r2SCAN gives Sr2KAsO (P4/mmm) a hole mass (harmonic mean over directions) of 0.339 m_e.
optB88-vdW predicts that lithium scandium bismuth telluride (Li2ScBiTe4) (P2/m) has a hole mass (harmonic mean over directions) of 0.252 m_e.
PBEsol predicts that sodium strontium osmium oxide (Na2SrOsO6) (Fm-3m) (remark: doubtful) has a hole mass (harmonic mean over directions) of 2.817 m_e.
r2SCAN predicts that BAl2P2As (P3m1) has a hole mass (harmonic mean over directions) of 0.322 m_e.
PBEsol gives Cd4MgSSe4 (R3m) a hole mass (harmonic mean over directions) of 0.246 m_e.
r2SCAN predicts that copper tin oxide (Cu2SnO2) (C2/c) has a hole mass (harmonic mean over directions) of 0.949 m_e.
PBEsol gives magnesium zinc molybdenum nitride (MgZnMo2N4) (P-3m1) a hole mass (harmonic mean over directions) of 0.657 m_e.
r2SCAN gives potassium mercury aluminum sulfide (KHg2AlS4) (I222) a hole mass (harmonic mean over directions) of 1.401 m_e.
PBEsol gives potassium rubidium copper oxide (KRb2CuO2) (I4/mmm) (remark: doubtful) a hole mass (harmonic mean over directions) of 2.720 m_e.
SCAN+rVV10 gives Lu2Ge2O7 (C2/m) (remark: doubtful) a hole mass (harmonic mean over directions) of 2.593 m_e.
PBEsol predicts that ZnMgKBO3Cl2 (R3) has a hole mass (harmonic mean over directions) of 2.709 m_e, a shear modulus (Hill average) of 13.97 GPa, a Young's modulus (Hill average) of 36.44 GPa, a highest zone-centre vibration of the computed cell of 1260 cm⁻¹, an energy of mixing from KZn2BO3Cl2 and KMg2BO3Cl2 in the R32 structure of -1.817 meV/atom and a Poisson's ratio (Hill average) of 0.305.
r2SCAN gives PbCs2BrCl2I (Imm2) a hole mass (harmonic mean over directions) of 0.388 m_e and a highest zone-centre vibration of the computed cell of 172.8 cm⁻¹.
PBEsol predicts that Be2Zn5S5Te2 (R3m) (remark: doubtful: the gap is so narrow that the bands may be inverted) has a hole mass (harmonic mean over directions) of 0.272 m_e.
r2SCAN gives lutetium sodium gallium sulfide (LuNa2GaS4) (I-4) (remark: doubtful) a hole mass (harmonic mean over directions) of 3.262 m_e.
WC gives Sr2RuH6 (Fm-3m) (remark: doubtful) a hole mass (harmonic mean over directions) of 5.881 m_e.
r2SCAN+D3(BJ) gives Te3SeO8 (Ama2) (remark: doubtful) a hole mass (harmonic mean over directions) of 1.372 m_e.